Simulation summary

crystal	method	remark	result
sample of SnSe grown at 300 °C (anion share 1) with 10^18.5 Na and 10^19.4 Pb dopant atoms per cubic centimeter	VASP (PBEsol with hybrid band edges)	-	log10 of the holes per cm³ 18.51; acceptor level 0.00163 eV; supersaturation -0.204 eV
CuScO$_{2}$ doped to 10^18 cm⁻³ with magnesium, grown at 510 °C in 10^−1.5 bar of hydrogen with anion and copper shares of 0.53 and 1 respectively, and subsequently annealed at 510 °C	HSE06 defect energies in mass-action equilibrium	hydrogen from H2 or its compound with the anion, whichever gives it the lower chemical potential	log10 of the holes per cm³ 17.32; log10 of the compensating charge per cm³ 13.21; supersaturation -0.0904 eV
4H-SiC crystal grown at 1500 °C (anion share 1) with Al incorporated at 10^18.1 cm⁻³	HSE06 defect energies in mass action	-	log10 of the holes per cm³ 17.12; log10 of the compensating charge per cm³ 12.05; supersaturation -0.793 eV
ZnTe, doped with 10^17.9 cm⁻³ P, grown at 475 °C with anion share 0.45	our DFT code (r²SCAN)	-	log10 of the holes per cm³ 17.78; acceptor level 0.0447 eV; supersaturation -0.409 eV